Calculated properties

formula  space group  case  theory  m_e* [m0]  observed
cubic CdF2  -  pressure: 12 GPa  r2SCAN  0.40  CdF2 (Fm-3m) at ambient pressure: electron mass 0.4 m_e
ordered AlP0.5Sb0.5  P-4m2  +1.5% strain applied along the [001] axis  LDA  0.26  -
ordered Cs0.25Na0.75I  Pm-3m  -  PBEsol  0.30  -
Al3P2As  P3m1  -  r2SCAN  0.32  -